Computed values

AM05 predicts that Ga substituting for Zn in HgZnSe2 in I-42d (1 in 8) has a computed gap between filled and empty levels of 0.000 eV.